crystal, symmetry, method, result
orthorhombic ScPd5Au2, No. 55, DFT (r2SCAN), elastic constant (C11) 265 GPa; elastic constant (C12) 97.4 GPa; elastic constant (C13) 136 GPa; elastic constant (C22) 261 GPa; elastic constant (C23) 143 GPa; elastic constant (C33) 215 GPa
triclinic CsCa(N3)3·H2O, No. 2, DFT (r2SCAN), elastic constant (C44) 8.1 GPa; elastic constant (C55) 5.0 GPa; elastic constant (C66) 12.2 GPa; elastic constant (C14) -2.9 GPa; elastic constant (C15) 1.4 GPa; elastic constant (C16) 0.6 GPa
RbHB2P2O9, P21/c, DFT (r2SCAN), elastic constant (C44) 25.7 GPa; elastic constant (C55) 25.6 GPa; elastic constant (C66) 38.1 GPa; elastic constant (C15) 3.9 GPa; elastic constant (C25) 3.2 GPa; elastic constant (C35) -1.6 GPa
rhombohedral Mn4CrS8, No. 166, DFT (r2SCAN), elastic constant (C11) 124 GPa; elastic constant (C12) 37.0 GPa; elastic constant (C13) 32.6 GPa; elastic constant (C33) 92.5 GPa; elastic constant (C44) 35.6 GPa; elastic constant (C14) -2.4 GPa
monoclinic Ag2Cr2O7, No. 12, DFT (r2SCAN), elastic constant (C11) 92.5 GPa; elastic constant (C12) 34.6 GPa; elastic constant (C13) 44.2 GPa; elastic constant (C22) 70.2 GPa; elastic constant (C23) 55.4 GPa; elastic constant (C33) 70.6 GPa
cubic PdRh2Se4, No. 227, DFT (r2SCAN), elastic constant (C11) 132 GPa; elastic constant (C12) 95.2 GPa; elastic constant (C44) 27.6 GPa
orthorhombic Ba2AlBiSb, No. 59, r²SCAN+rVV10, elastic constant (C44) 18.9 GPa; elastic constant (C55) 12.1 GPa; elastic constant (C66) 17.5 GPa
monoclinic In2Sn2Te5, No. 12, r²SCAN+rVV10, elastic constant (C46) -1.8 GPa
SrNi4Ga6, P-6m2, DFT (r2SCAN), elastic constant (C11) 180 GPa; elastic constant (C12) 77.9 GPa; elastic constant (C13) 75.5 GPa; elastic constant (C33) 196 GPa; elastic constant (C44) 55.8 GPa
Zr2Mo2C3, C2/m, DFT (r2SCAN), elastic constant (C11) 323 GPa; elastic constant (C12) 122 GPa; elastic constant (C13) 196 GPa; elastic constant (C22) 407 GPa; elastic constant (C23) 98.9 GPa; elastic constant (C33) 435 GPa
monoclinic Ga2S3, Cc, DFT (r2SCAN), elastic constant (C44) 27.3 GPa; elastic constant (C55) 26.4 GPa; elastic constant (C66) 23.5 GPa; elastic constant (C15) -4.5 GPa; elastic constant (C25) -0.4 GPa; elastic constant (C35) -6.5 GPa
MgCd, Pmma, DFT (r2SCAN), elastic constant (C44) 24.2 GPa; elastic constant (C55) 29.7 GPa; elastic constant (C66) 31.1 GPa
trigonal PdPt2Te6, No. 162, r²SCAN+rVV10, elastic constant (C11) 149 GPa; elastic constant (C12) 49.9 GPa; elastic constant (C13) 34.7 GPa; elastic constant (C33) 56.3 GPa; elastic constant (C44) 30.3 GPa; elastic constant (C15) 16.1 GPa
BaIn2CrF8, P-1, r²SCAN+U, elastic constant (C44) 18.6 GPa; elastic constant (C55) 21.3 GPa; elastic constant (C66) 28.1 GPa; elastic constant (C14) 0.1 GPa; elastic constant (C15) -12.9 GPa; elastic constant (C16) -10.2 GPa
monoclinic Co3Fe(PO4)4, No. 6, r²SCAN+U, elastic constant (C11) 143 GPa; elastic constant (C12) 5.4 GPa; elastic constant (C13) 66.7 GPa; elastic constant (C22) 121 GPa; elastic constant (C23) 1.5 GPa; elastic constant (C33) 177 GPa
orthorhombic NiGaCrO4, No. 74, r²SCAN+U, elastic constant (C44) 106 GPa; elastic constant (C55) 101 GPa; elastic constant (C66) 72.6 GPa